Calculated properties

Cd1 Mg1 S2 (P3m1, no. 156), (11-20) slab, thickness t = 8.1 Å
functional: r2SCAN+D4
electron affinity: 3.58 eV

Al1 Ga1 In2 P4 (Cm, no. 8), neutral P monovacancy (site 5 of 8), simulation box of 32 atoms
functional: PBEsol
mean outward displacement of first-shell atoms from the defect site: -0.196 Å
displacement d_max of the most displaced host atom: 0.532 Å

C2 N1 P1 Zr6 (R3, no. 146)
functional: PBEsol
remark: doubtful: it includes the strain energy of another functional's geometry
ΔE_mix vs. R3c Zr3CN and R3c Zr3CP: 12.90 meV per atom

L12 MnPt3 (Pm-3m), (111) surface, 6.7 Å film
functional: r2SCAN
N(E) within ~0.2 eV of EF: 0.806 states/eV per atom
spin polarisation near the Fermi level: -17.17 %
maximum site-projected spin moment: 4.240 μB

Sn2SbS2I3 (Cmc21), sheet, 1 layer
functional: LDA
electron affinity: 4.37 eV

bcc Fe (Im-3m), (110) surface, 17.7 Å film
functional: PBE
total magnetic moment per atom: 2.28 Bohr magnetons per atom

S4 Sn1 Ta1, sheet
functional: rSCAN
remark: doubtful
vacuum work function: 5.60 eV

Ge1 Si1 (C2/c, no. 15), (110) slab, H-passivated thin film, t = 9.9 Å
functional: HSE06@PBE
ionization potential: 5.11 eV

Au2 Bi1 In1 (P-6m2, no. 187), (11-20) slab, thickness t = 6.6 Å
functional: PBE
remark: doubtful: it includes the strain energy of another functional's geometry
surface energy per unit area: 0.53 J/m^2

Ba2 Bi1 Sb2 (Immm, no. 71), (001) slab, thickness t = 15.0 Å
functional: PBEsol
surface energy per unit area: 0.71 J/m^2

GeSiO4 (P21), neutral O vacancy (site 3 of 4), 24-atom cell
functional: PBEsol
mean outward displacement of first-shell atoms from the defect site: -0.307 Å
displacement d_max of the most displaced host atom: 0.842 Å

La3 Y1 (P6_3/mmc, no. 194), (0001) slab, thickness t = 6.0 Å
functional: PBE
vacuum work function: 3.23 eV

Ge3 N8 Sn3 (P-6, no. 174)
functional: r2SCAN
volume: 14.3 Å3/atom

K1 O2 Sc1 (R-3m, no. 166), (11-20) slab, thickness t = 8.0 Å
functional: PBEsol
mean distance to the closest neighbouring atom: 2.198 Å
separation of the film's two opposite outermost atomic planes: 7.229 Å
minimum atomic pair distance r_min: 1.983 Å

dialuminum trisulfide (R-3c, no. 167), (10-10) slab, thickness t = 7.0 Å
functional: LDA
electron affinity: 4.10 eV

Heusler TiFe2Sn (Fm-3m), (110) surface, 10.5 Å film
functional: revPBE
remark: doubtful: it includes the strain energy of another functional's geometry
surface energy per unit area: 1.89 J/m^2

MnP-type nickel monosilicide
functional: LDA
N(E) within ~0.2 eV of EF: 0.233 states/eV per atom

Co1 Ge1 Ni1 Si1 (Pmn2_1, no. 31)
functional: r2SCAN+rVV10
formation energy from the elements: -0.33 eV per atom

WMoSe2Te2 (Pmn21), sheet, 1 layer
functional: PBE+D3(BJ)
remark: doubtful
vacuum work function: 4.34 eV

NbAl12 (Im-3), (001) surface, 11.4 Å film
functional: optB88-vdW
vacuum work function: 4.39 eV

ZnSe, (110) film, about 12 Å thick, with S for the outermost Se
functional: HSE06
computed smallest direct gap: 2.663 eV

W3MoS8 (Pmm2), neutral S-on-W antisite (site 2 of 3), 24-atom cell, from the pure elements
functional: rev-vdW-DF2
remark: doubtful: it includes the strain energy of another functional's geometry
defect formation enthalpy ΔHf: 5.96 eV

As4 In5 P1 (Cm, no. 8), neutral H interstitial, 30-site supercell, all Δμ = 0 relative to the elemental phases
functional: r2SCAN
remark: doubtful
defect formation enthalpy ΔHf: 1.34 eV

indium(II) sulfide, sheet
functional: HSEsol
electron affinity: 4.14 eV

S1 Se1 Sn1 (P3m1, no. 156), substitutional P on the S site (site 3 of 3), substitution level 1/12
functional: PET-OMat-S+D3(BJ) (machine-learned potential)
substitutional energy: 1.74 eV

Ir1 O5 W1 (Amm2, no. 38), (010) slab, thickness t = 7.8 Å
functional: PBEsol
surface energy per unit area: 0.76 J/m^2

CdI2-type hafnium(IV) sulfide
functional: PBE0@PBE
computed smallest direct gap: 3.460 eV

Co1 Cu1 (P-6m2, no. 187), (11-20) slab, thickness t = 8.6 Å
functional: PBEsol
N(E) within ~0.2 eV of EF: 1.088 states/eV per atom
spin polarisation near the Fermi level: -67.03 %
maximum site-projected spin moment: 1.792 μB

diamond cubic elemental tin
functional: PBEsol
B0: 42 GPa
experiment: bulk modulus = 42.5 GPa (semiconducting form)

MgCoO2 (Pmn21)
functional: r2SCAN
remark: not the ground state
total magnetic moment per atom: 0.75 Bohr magnetons per atom

TaWN2 (P-6m2), (11-20) surface, 7.3 Å film
functional: PET-OMat-S (machine-learned potential)
surface energy per unit area: 2.03 J/m^2

Sr3Sn2O7 (Cmcm), Nb substituting for Sn, 1 in 4
functional: BLYP
remark: doubtful
cell spin magnetic moment: 0.000 μB
maximum site-projected spin moment: 0.000 μB